DFT results

O on N's site next to interstitial H in wurtzite AlN [P63mc] (charge +1, spin 1/2, about Cs symmetry) was studied in HSE06 (remark: this charge is never the stable one), where its spin population summed over all Al atoms equals 0.07 electrons, its spin population summed over all H atoms equals 0.53 electrons, its spin population summed over all N atoms equals 0.38 electrons and its spin population summed over all O atoms equals 0.03 electrons.
C on Al's site next to a vacancy of Al in α-Al2O3 [R-3c] (charge +1, spin 3/2, about C1 symmetry) was studied in r2SCAN on HSE06 geometries (remark: a state with opposed spins is lower; the ground state is unsure), where its spin population summed over all Al atoms equals -0.05 electrons, its spin population summed over all C atoms equals 0.00 electrons and its spin population summed over all O atoms equals 3.05 electrons.